Computed values

Sn$_3$Sr$_3$Zn (space group Imm2, No. 44) by DFT-r2SCAN => energy given off on taking up N2 0.61 eV per molecule, mass that the first step takes up as N2 2.7 %
HgSr (space group Pm$\bar{3}$m, No. 221) by DFT-r2SCAN => energy given off on taking up N2 1.65 eV per molecule, mass that the first step takes up as N2 1.6 %